Computed values

PET-MAD-S 1.6 (machine-learned potential) run on Ag₈Pb (I4/mmm, #139) finished: formation energy per atom = 0.0 eV atom⁻¹